Simulation summary

RuAlO4 (P21/c, No. 14), N in an interstitial position | r2SCAN | ΔV_rel(N_i): 12.5 Å^3 | difference in total cell magnetic moment (with minus without one interstitial N atom): 0.99 μ_B
HfSi2O6 (C2/c, No. 15), N in an interstitial position | r2SCAN (remark: with one O atom pushed out of its site) | ΔV_rel(N_i): 9.1 Å^3
WTa (Fd-3m, No. 227), N in an interstitial position | BEEF-vdW | ΔV_rel(N_i): 7.7 Å^3 | difference in total cell magnetic moment (with minus without one interstitial N atom): 0.00 μ_B
Heusler Ga2IrLi, N in an interstitial position | r2SCAN | ΔV_rel(N_i): 10.5 Å^3 | difference in total cell magnetic moment (with minus without one interstitial N atom): 0.00 μ_B